DFT results

crystal, space group, functional, lowest optical phonon at the zone centre (negative if imaginary) [cm⁻¹]
RhSi2, Fm-3m, PET-OMAD-S (machine-learned potential), 292.3